Simulation summary

## ZnInGaO4 [R3m], interstitial B, ordered model, charge +3, no free-carrier scattering, 1e20 defects/cm³, averaged over directions
PBEsol (partly with r2SCAN force constants) + T-matrix and Boltzmann transport results
remark: the same calculation in r2SCAN missed its lab check on dopants that give free carriers; the defect's scattering is probably a little low; the real, disordered material conducts heat much less well
phonon thermal conductivity at 200 K: 18.4 W/(m·K)
phonon thermal conductivity at 400 K: 10.0 W/(m·K)
phonon thermal conductivity at 600 K: 7.14 W/(m·K)

## zinc-blende InP [F-43m], interstitial Au, charge +1, no free-carrier scattering, 1e20 defects/cm³
HSE06 (partly with r2SCAN force constants) + T-matrix and Boltzmann transport results
remark: the same calculation in r2SCAN missed its lab check on dopants that give free carriers; the defect's scattering is probably a little low; rough, as an atom is too loosely held to be harmonic
phonon thermal conductivity at 200 K: 21.1 W/(m·K)
phonon thermal conductivity at 400 K: 13.5 W/(m·K)
phonon thermal conductivity at 600 K: 10.1 W/(m·K)

## 4H-carborundum [P63mc], Ca atom occupying a C lattice site, 4H polytype, hexagonal (h) C site, charge +3, 1 unpaired electron, Ca relaxed off the site, no free-carrier scattering, 1e20 defects/cm³, averaged over directions
PBEsol (partly with r2SCAN force constants) + T-matrix and Boltzmann transport results
remark: the same calculation in r2SCAN missed its lab check on dopants that give free carriers; the defect's scattering is probably a little low; leaves out scattering by the defect's spin or reorientation; may not be converged in the phonon mesh; rough, as its electronic state depends on the k-points
phonon thermal conductivity at 200 K: 200 W/(m·K)
phonon thermal conductivity at 400 K: 99.1 W/(m·K)
phonon thermal conductivity at 600 K: 72.1 W/(m·K)

## diamond cubic Si [Fd-3m], interstitial Pd, neutral, 1e20 defects/cm³
PBEsol (partly with r2SCAN force constants) + T-matrix and Boltzmann transport results
remark: the same calculation in r2SCAN missed its lab check; rough, as an atom is too loosely held to be harmonic
phonon thermal conductivity at 200 K: 66.1 W/(m·K)
phonon thermal conductivity at 400 K: 41.9 W/(m·K)
phonon thermal conductivity at 600 K: 31.0 W/(m·K)